First-principles data

With HSE06 hybrid DFT, we obtain for rutile HfO₂ (space group P4₂/mnm, No. 136) a calculated band-gap energy of 5.63 eV. Experiment gives HfO2 (phase not stated) a band gap of 5.65 eV (300 K).
Calculations on ordered Ag₃AuTe₁.₇₅Se₀.₂₅ (space group P1, No. 1) with HSE06 with spin-orbit coupling yield a calculated band-gap energy of 0.37 eV.
Calculations on FeSnSe₃ (space group C222, No. 21) with r2SCAN+rVV10 yield a largest site-resolved magnetic moment of 3.23 Bohr magnetons, a magnetic polarization J of 0.00 T and a ferromagnetic stabilization energy relative to the lowest competing magnetic order of -196 meV per magnetic atom.
With r2SCAN+DMFT at 600 K with a fixed double counting, paramagnetic, we obtain for Ta₃Nb₂Fe₇ (space group P3̄m1, No. 164) (double counting: fixed, bands: r2scan, kelvin: 600) a band gap of the paramagnetic state from DMFT of 0.0 eV and a largest screened local moment along one axis from paramagnetic DMFT of 0.65 Bohr magnetons.